Calculated properties

[EAM (force field)] CoPt2Ni4 (space group R3m) (remark: without LO-TO splitting): highest-frequency Γ mode without LO–TO splitting = 301 cm⁻¹
[DFT (PBEsol)] hexagonal SrPdTe (space group P-6m2) (remark: without LO-TO splitting): highest-frequency Γ mode without LO–TO splitting = 165 cm⁻¹
[DFT (PBEsol)] PtAg3 (space group C2/m) (remark: without LO-TO splitting): highest-frequency Γ mode without LO–TO splitting = 192 cm⁻¹
[EAM (force field)] rhombohedral Ti2TaMo2 (space group R-3m) (remark: without LO-TO splitting): highest-frequency Γ mode without LO–TO splitting = 279 cm⁻¹
[PET-OMat-S (machine-learned potential)] hexagonal Nb2V3Fe (space group P6_3/mmc) (remark: without LO-TO splitting): highest-frequency Γ mode without LO–TO splitting = 383 cm⁻¹
[DFT (PBEsol)] Mg2InBi (space group Pmmn) (remark: without LO-TO splitting): highest-frequency Γ mode without LO–TO splitting = 180 cm⁻¹
[DFT (PBEsol)] AuBiTe (space group P213) (remark: without LO-TO splitting): highest-frequency Γ mode without LO–TO splitting = 130 cm⁻¹
[PET-MAD-S 1.6+D3(BJ) (machine-learned potential)] tetragonal MgHg4Se5 (space group I-4m2) (remark: without LO-TO splitting): highest-frequency Γ mode without LO–TO splitting = 290 cm⁻¹
[DFT (PBEsol)] monoclinic V2W5 (space group C2/m) (remark: without LO-TO splitting): highest-frequency Γ mode without LO–TO splitting = 309 cm⁻¹
[DFT (PBEsol)] tetragonal RuNbO4 (space group I4_1md) (remark: doubtful; without LO-TO splitting): highest-frequency Γ mode without LO–TO splitting = 804 cm⁻¹
[WC] La3ZnIn2 (space group P4/mmm) (remark: without LO-TO splitting): highest-frequency Γ mode without LO–TO splitting = 123 cm⁻¹
[WC] orthorhombic Zr2ZnIn (space group Pmmm) (remark: without LO-TO splitting): highest-frequency Γ mode without LO–TO splitting = 208 cm⁻¹
[PET-OMat-S (machine-learned potential)] TiMoC (space group I41md) (remark: without LO-TO splitting): highest-frequency Γ mode without LO–TO splitting = 671 cm⁻¹
[EAM (force field)] tetragonal Ta5Pd (space group P4/mmm) (remark: without LO-TO splitting): highest-frequency Γ mode without LO–TO splitting = 153 cm⁻¹
[DFT (PBEsol)] cubic PdNiIn2 (space group Fm-3m) (remark: without LO-TO splitting): highest-frequency Γ mode without LO–TO splitting = 160 cm⁻¹
[PET-MAD-S 1.6 (machine-learned potential)] monoclinic B4P2AsSb (space group Cm) (remark: without LO-TO splitting): highest-frequency Γ mode without LO–TO splitting = 776 cm⁻¹